First-principles data

- Al substituting for Si at the symmetric Σ3 [1-10] tilt grain boundary with (112) boundary plane in fluorite CoSi2, solute swapped for a Si atom 2.3 Å from the plane of the boundary, one per 1.04 nm² of boundary area: r2SCAN (remark: not checked against measurements) energy of the segregated solute minus that of the solute on a substitutional site in bulk CoSi2 -0.24 eV